Formula, Symmetry, Method, Result, experiment
monoclinic TlCrSnS₄, Pm, HSE06, calculated minimum direct energy gap 2.07 eV, -
TlCuTe, P213, r2SCAN, calculated minimum direct energy gap 1.29 eV, -
orthorhombic PdSnS, Pca2₁, HSE06, calculated minimum direct energy gap 0.61 eV, -
trigonal CdSnTeO₆, P312, HSE06, calculated minimum direct energy gap 3.77 eV; calculated density 6.48 g/cm^3; E_hull (compound itself excluded from the hull) 22 meV/atom, -
orthorhombic Ir₂S₃, Pbcn, HSE06, calculated minimum direct energy gap 1.82 eV, -
cubic Ba₂FeH₆, Fm3̄m, r2SCAN, calculated minimum direct energy gap 1.73 eV, -
half-Heusler HfIrSb, F4̄3m, HSE06, calculated minimum direct energy gap 1.76 eV, -
inverse perovskite Sr₃GeO, Pnma, HSE06, calculated minimum direct energy gap 0.73 eV, -
Bi2S2BrCl, P3m1, HSE06, calculated minimum direct energy gap 2.29 eV, -
defect chalcopyrite HgGa₂Se₄, -, r²SCAN+rVV10, calculated minimum direct energy gap 1.41 eV, "smallest direct gap = 1.95 eV (thiogallate, 300 K, optical)"
tetragonal MgAl₂Si₂, I4̄2d, HSE06, calculated minimum direct energy gap 0.53 eV, -
tetragonal ReGaSi, P4/nmm, HSE06, calculated minimum direct energy gap 1.28 eV, -